Task: estimate the DFT-PBEsol result for the (010) surface of GaAl4PAs4 (Cm) (8.0 Å film).
Answer: surface energy 0.82 J/m2

Task: estimate the HISS result for a (100) slab of Fe4YSi2 (P42/mnm) (10.5 Å film) (remark: doubtful: it includes the strain energy of another functional's geometry).
Answer: surface energy 1.99 J/m2

Task: estimate the DFT (LDA) result for a (111) slab of TaH2 (Fm-3m) (10.4 Å film).
Answer: surface energy 1.42 J/m2

Q: What does SOGGA give for a (11-20) slab of NiIr2Ru3 (P3m1) (8.1 Å film) (remark: doubtful: it includes the strain energy of another functional's geometry)?
A: The surface energy is 3.67 J/m2.

Task: estimate the DFT-r2SCAN result for the (10-10) surface of Zr3Co2PdAl3 (P-62m) (18.0 Å film).
Answer: surface energy 2.29 J/m2

Q: What does DFT-r2SCAN give for the (101) surface of Li6S2Se (I4/mmm) (15.8 Å film) (remark: doubtful: it includes the strain energy of another functional's geometry)?
A: The surface energy is 0.51 J/m2.

Q: What does DFT-PBEsol give for a (10-11) slab of Ni2Co3 (R-3m) (4.2 Å film)?
A: The surface energy is 2.84 J/m2.

Task: estimate the r2SCAN+SOC result for a (010) slab of Ru2BaGe2 (Fddd) (10.5 Å film) (remark: doubtful: it includes the strain energy of another functional's geometry).
Answer: surface energy 1.56 J/m2